Q: What does r2SCAN+rVV10 give for one Kr atom on free-standing monolayer h-BN with a 16-atom hole (four rings, fused as in pyrene) whose 10 rim atoms each carry one H (the relaxed defect's two sides differ, and one is called the upper, in its physisorption well on the way in from above)?
A: The height h relative to the sheet's mid-plane (positive above) is -1.02 Å, the distance to the defect center projected onto the sheet plane is 0.66 Å, the partial charge on Kr (Bader) is 0.01 e, the nearest-neighbor distance from guest Kr to sheet H is 3.09 Å, the maximum displacement of the membrane atoms is 0.09 Å and the net spin moment is 0.00 Bohr magnetons.